Calculated properties

## Li$_2$NiIn (space group F$\bar{4}$3m), fixed Li$_2$PdIn cell
GGA-PBEsol results
near-Fermi-level density of states (DOS, window half-width ≈ 0.2 eV): 0.498 states/eV per atom
average Fermi velocity: 6.422 10⁵ m/s
maximum site-projected spin moment: 0.000 Bohr magnetons